{"formula": "SiBr2* → SiBr* + Br* on the Si-terminated C54-TiSi2(111) surface", "xc": "rev-vdW-DF2", "breaking Br-Si bond distance at the TS [Å]": 3.35, "TS imaginary mode frequency with a frozen slab (absolute value) [cm-1]": 29, "Q_ads^TS (Bader, net) [e]": -0.65, "zero-point energy correction to the forward activation energy [eV]": -0.02}